DFT results

| Formula | System | Method | Minimum Cu-W internuclear distance [Å] | q_Bader(Cu solute) [e] | Extra boundary-normal displacement of the grains compared with the clean boundary (positive = expansion) [Å] |
|---|---|---|---|---|---|
| Cu at the Σ9 (114)[11̄0] symmetric tilt grain boundary in bcc W | substituting for W, 2.35 solute atoms per nm² | r²SCAN | 2.53 | -0.60 | -0.19 |